Computed values

When VSb2 [I4/mcm] is calculated with DFT (r2SCAN), the density is 7.60 g/cm^3, the energy relative to competing phases is 98 meV atom⁻¹, the crystal binding energy relative to isolated atoms is 3.32 eV/atom and the DOS(EF) is 0.46 per eV per atom.
When Ag6In6SbTe5S5At [P1] is calculated with HSEsol, the density is 5.86 g/cm^3 and the energy relative to competing phases is 60 meV atom⁻¹.
We ran DFT (r2SCAN) on IrSiTe [Pbca] and found that its density is 10.04 g/cm^3, its energy relative to competing phases is -37 meV atom⁻¹ and its crystal binding energy relative to isolated atoms is 5.24 eV/atom.
We ran DFT-PBEsol on BaAgAl4Si2 [R-3m] and found that its density is 3.94 g/cm^3, its energy relative to competing phases is 34 meV atom⁻¹ and its DOS(EF) is 0.25 per eV per atom.